When MnCo2Ge (Fm-3m) (at 2.5 GPa) is calculated with hybrid DFT (HSE06), the lowest optical phonon at the zone centre (negative if imaginary) is 220.8 cm⁻¹.
When HfGeTe (P4/nmm) is calculated with AM05, the lowest optical phonon at the zone centre (negative if imaginary) is 79.33 cm⁻¹.
We ran DFT (r2SCAN) on SrAg2GaSn (Imm2) and found that its lowest optical phonon at the zone centre (negative if imaginary) is 54.78 cm⁻¹.
When ZnV2O6 (C2) (+1.8% shear strain between [010] and [001]) is calculated with DFT-PBEsol, the lowest optical phonon at the zone centre (negative if imaginary) is 54.52 cm⁻¹, the mean electronic relative permittivity is 4.611 and the long-wavelength refractive index (mean over directions) is 2.147.
We ran hybrid DFT (HSE06) on Ta4Nb3 (P6/mmm) (-2.4% biaxial strain in the (0001) plane) and found that its lowest optical phonon at the zone centre (negative if imaginary) is 93.68 cm⁻¹.
We ran r²SCAN+rVV10 on WPt2SSe5 (P3m1) and found that its lowest optical phonon at the zone centre (negative if imaginary) is 19.36 cm⁻¹.
We ran rVV10 on Ni2InF8 (C2/m) (remark: not the ground state; doubtful) and found that its lowest optical phonon at the zone centre (negative if imaginary) is 82.95 cm⁻¹.
When Rb4PI (R-3m) is calculated with hybrid DFT (HSE06), the lowest optical phonon at the zone centre (negative if imaginary) is 33.90 cm⁻¹.
We ran DFT-PBEsol on SrMgIn2Al (I-4m2) and found that its lowest optical phonon at the zone centre (negative if imaginary) is 63.48 cm⁻¹, its resistivity from phonons at 300 K (in the basal plane) is 13.79 μΩ cm, its resistivity from phonons at 300 K (along c) is 35.52 μΩ cm, its electron-phonon coupling constant λ is 0.267 and its electrons' mean free path at 300 K is 14.50 nm.
We ran PET-MAD-S 1.6 (machine-learned potential) on Au2SiS3 (Cc) and found that its lowest optical phonon at the zone centre (negative if imaginary) is 37.58 cm⁻¹.
We ran DFT-PBEsol on Zn5S2Se3 (Imm2) and found that its lowest optical phonon at the zone centre (negative if imaginary) is 54.65 cm⁻¹, its mean lattice thermal conductivity at 300 K is 15.73 W/(m K) and its mean lattice thermal conductivity at 300 K with a single isotope of each element is 16.36 W/(m K).
We ran rVV10 on Sn3Zn3Te5Se (Cm) and found that its lowest optical phonon at the zone centre (negative if imaginary) is 30.39 cm⁻¹.
When Pb3GeS3Se (Pmmm) is calculated with hybrid DFT (HSE06), the lowest optical phonon at the zone centre (negative if imaginary) is -155.4 cm⁻¹.
When CaH4Se2Br2 (C2/m) is calculated with DFT (r2SCAN), the lowest optical phonon at the zone centre (negative if imaginary) is -263.2 cm⁻¹.
We ran hybrid DFT (HSE06) on Ra2AuInO4 (P4/mmm) (+1.5% biaxial strain in the (110) plane, other dimensions held) and found that its lowest optical phonon at the zone centre (negative if imaginary) is 49.61 cm⁻¹.
We ran DFT-PBEsol on normal spinel MgAl2O4 (-3% uniaxial strain along [111]) and found that its lowest optical phonon at the zone centre (negative if imaginary) is 248.7 cm⁻¹, its mean lattice thermal conductivity at 300 K is 37.14 W/(m K), its lattice thermal conductivity across the c axis at 300 K is 36.29 W/(m K), its lattice thermal conductivity along the c axis at 300 K is 38.83 W/(m K) and its mean lattice thermal conductivity at 300 K with a single isotope of each element is 37.58 W/(m K). Measurements on unstrained MgAl2O4 (Fd-3m) find a thermal conductivity of 15 W/(m K) (ceramic). Measurements on unstrained MgAl2O4 (spinel, Fd-3m) find a thermal conductivity of 14.6 W/(m K) (298 K).
When wurtzite ZnO (P63mc) (+0.5% uniaxial strain along [1-100]) is calculated with PET-OMAD-S+D3(BJ) (machine-learned potential), the lowest optical phonon at the zone centre (negative if imaginary) is 82.40 cm⁻¹.
When Cd5S4Se (R3m) (at 2 GPa) is calculated with PET-OMat-S (machine-learned potential), the lowest optical phonon at the zone centre (negative if imaginary) is 25.83 cm⁻¹.
We ran DFT (r2SCAN) on In2Ga2P3Sb (R3m) (on the lattice of In2Ga2As3Sb) and found that its lowest optical phonon at the zone centre (negative if imaginary) is 45.30 cm⁻¹.
When Ba4Cd2BiAsSb2 (Pm) is calculated with PET-MAD-S 1.6 (machine-learned potential), the lowest optical phonon at the zone centre (negative if imaginary) is 43.14 cm⁻¹.
We ran MACE-MPA-0 (machine-learned potential) on Au2Ag3 (C2/m) and found that its lowest optical phonon at the zone centre (negative if imaginary) is 69.95 cm⁻¹.
We ran DFT (r2SCAN) on ScBiSbInO6 (R3) and found that its lowest optical phonon at the zone centre (negative if imaginary) is 61.12 cm⁻¹, its mean electronic relative permittivity is 4.590, its long-wavelength refractive index (mean over directions) is 2.143 and its birefringence (extraordinary less ordinary index) is -0.087.
We ran DFT-PBEsol on RbKO2 (C2/c) (+2.25% uniaxial strain along [001]) and found that its lowest optical phonon at the zone centre (negative if imaginary) is 65.34 cm⁻¹.
When NaAgGa2S4 (I-42m) is calculated with DFT-PBEsol, the lowest optical phonon at the zone centre (negative if imaginary) is 53.88 cm⁻¹.
When ScAu4 (I4/m) (+1.6% uniaxial strain along [110]) is calculated with PET-OMat-S (machine-learned potential), the lowest optical phonon at the zone centre (negative if imaginary) is 66.81 cm⁻¹.
When ordered Ga0.5Al0.5P (Pmm2) is calculated with DFT-PBEsol, the lowest optical phonon at the zone centre (negative if imaginary) is 78.03 cm⁻¹, the mean electronic relative permittivity is 9.395 and the long-wavelength refractive index (mean over directions) is 3.065.
We ran PET-OMat-S (machine-learned potential) on Nb4ZnAlN2 (P-6m2) (remark: doubtful: it relaxed to a cell whose proportions differ from the given one's by over 8%) and found that its lowest optical phonon at the zone centre (negative if imaginary) is 72.18 cm⁻¹.
We ran DFT (r2SCAN) on Hg3Zn4Se7 (R3) and found that its lowest optical phonon at the zone centre (negative if imaginary) is 29.06 cm⁻¹.
When Nb3Rh (Pm-3n) (-0.5% uniaxial strain along [110]) is calculated with DFT-PBEsol, the lowest optical phonon at the zone centre (negative if imaginary) is 107.5 cm⁻¹.
When ThTeF2 (Pmmn) (-2.4% uniaxial strain along [001], other dimensions held) is calculated with PET-OMat-S (machine-learned potential), the lowest optical phonon at the zone centre (negative if imaginary) is 57.66 cm⁻¹.
When BN (P-6m2) (+0.5% uniaxial strain along [0001]) is calculated with DFT (LDA), the lowest optical phonon at the zone centre (negative if imaginary) is 53.03 cm⁻¹.
We ran MACE-MPA-0 (machine-learned potential) on NaLi2Se9 (Imm2) and found that its lowest optical phonon at the zone centre (negative if imaginary) is -31.87 cm⁻¹.